InB2N3 (space group C2/m) by rVV10 → ΔE_f -0.37 eV/atom
Cd4Te3S (space group Cm) by LDA → ΔE_f -0.41 eV/atom
CrAgNaF₆ (space group P321) by PBE+U → ΔE_f -2.53 eV/atom
InAuNiZr (space group P4mm) by SCAN (remark: doubtful: it includes the strain energy of another functional's geometry) → ΔE_f -0.43 eV/atom